LAK on r2SCAN geometries predicts that an In atom (bonded to 5 O; to 6 O without the defect; 2.49 Å from the defect) at an O vacancy (charge 0; the missing O was bonded to 3 In and 1 Zn; nearest metals In at 1.7 Å, Zn at 2.0 Å, In at 2.5 Å, In at 2.9 Å and In at 2.9 Å) in amorphous InGaZnO4 of low density (5.53 g/cm³) (remark: such values missed their lab check, which had only other elements; a learned potential made the glass) has a quadrupole coupling constant C_Q of ¹¹⁵In of 216 MHz.